Si-terminated C49-TiSi2(021) slab (cell edges a < c < b) with adsorbed Si2H6 by rev-vdW-DF2 => change in zero-point vibrational energy (ZPVE) upon adsorption 0.02 eV, net Bader charge of the adsorbate -0.10 e, ΔΦ_ads at an area of 1.36 nm² per adsorbate -0.20 eV, highest harmonic vibrational frequency of the adsorbate 2158 cm^-1
a-InGaZnO4 (low density, 4.75 g/cc), H atom (neighbours Zn at 1.78 Å (which has 3 O), In at 1.97 Å (5 O), Zn at 1.97 Å (3 O); nearest O at 2.72 and 2.74 Å) at an O vacancy holding one H (charge +1; as H on metal; the missing O was bonded to 1 In and 3 Zn; nearest metals Zn at 1.9 Å, In at 1.9 Å, Zn at 2.0 Å, Zn at 3.1 Å and Zn at 3.2 Å) by LAK on r²SCAN geometries (remark: such values missed their lab check, which had only other elements; a learned potential made the glass) => ²H quadrupole coupling C_Q (eQV_zz/h) -0.040 MHz, asymmetry ηQ of the quadrupole coupling tensor 0.82
gaseous AlHPh, name: hydrido(phenyl)aluminium by binary-encounter-Bethe (BEB) theory on Hartree-Fock orbitals with an ωB97M-V threshold (remark: not checked against measurements) => electron-impact TICS at 8 eV 0.207 Å², electron-impact TICS at 10 eV 0.822 Å², electron-impact TICS at 12 eV 1.95 Å², electron-impact TICS at 15 eV 3.89 Å², electron-impact TICS at 20 eV 7.39 Å², electron-impact TICS at 30 eV 12.2 Å²
pseudomorphic GaP on Si(001), Si atom (bonded to 3 Si at 2.33 to 2.35 Å and 1 Ga at 2.36 Å; 1.4 Å into the Si from the interface) in a stack by r²SCAN ΔSCF on HSE06 geometries (remark: atoms' shifts narrowly missed their lab check; one small model of the interface; the frozen core made Si's shifts 12% too large in test molecules) => silicon 2p binding energy minus its average over the interior of the Si layer -0.22 eV